Computed values

At the r2SCAN+rVV10 level, Zn substituting for S in free-standing monolayer 2H-WS2 shows a most stable charge with Fermi level in mid gap of 0.00 e.
According to HSE, Ni_Mo–H_ad defect pair in a free-standing trigonal-prismatic (2H) MoS2 monolayer has a most stable charge with Fermi level in mid gap of 0.00 e, a highest stable charge of 1 e and a lowest stable charge of -1 e.
At the dielectric-dependent range-separated hybrid r2SCAN level, Fe_B defect in a freestanding h-BN monolayer shows a most stable charge with Fermi level in mid gap of 0.00 e, a highest stable charge of 1 e and a lowest stable charge of -1 e.
At the r2SCAN+rVV10 level, Re on Mo's site beside O on Se's site in free-standing monolayer 2H-MoSe2 shows a most stable charge with Fermi level in mid gap of 1 e.
At the dielectric-dependent range-separated hybrid r2SCAN level, Pt adatom on freestanding monolayer 1T-ZrS2 shows a most stable charge with Fermi level in mid gap of 0.00 e, a highest stable charge of 2 e and a lowest stable charge of -1 e.
According to r2SCAN+rVV10, vanadium on W's site in free-standing monolayer WSi2N4 has a most stable charge with Fermi level in mid gap of -1 e.
At the HSE level, an extra F atom on the surface of free-standing puckered monolayer SnSe shows a most stable charge with Fermi level in mid gap of -1 e, a highest stable charge of 1 e and a lowest stable charge of -1 e.
At the r2SCAN+rVV10 level, NO on S's site in free-standing monolayer 1T-HfS2 shows a most stable charge with Fermi level in mid gap of -1 e.
According to HSE, vanadium on In's site in free-standing monolayer InSe (remark: a charge is only barely stable) has a most stable charge with Fermi level in mid gap of 0.00 e, a highest stable charge of 1 e and a lowest stable charge of -1 e.
According to HSE, CH at the S site of a free-standing CdI2-type (1T) PtS2 monolayer has a most stable charge with Fermi level in mid gap of -1 e, a highest stable charge of 1 e and a lowest stable charge of -1 e.
According to HSE, vanadium substituting for silicon in sinoite (disilicon dinitride oxide) (μ_i = μ_i(pure element) for every species) (remark: a hybrid suits this metal reservoir poorly; not checked against measurements) has a most stable charge with Fermi level in mid gap of -1 e.
At the dielectric-dependent range-separated hybrid r2SCAN level, Nb on W's site beside F on Se's site in free-standing monolayer 2H-WSe2 shows a most stable charge with Fermi level in mid gap of 0.00 e, a highest stable charge of 0.00 e and a lowest stable charge of -1 e.
According to r2SCAN+rVV10, Os on Pd's site in free-standing monolayer PdSe2 (pentagonal) has a most stable charge with Fermi level in mid gap of 0.00 e.
According to rev-vdW-DF2, an adatom of Ge on free-standing monolayer 2H-MoTe2 has a most stable charge with Fermi level in mid gap of 0.00 e.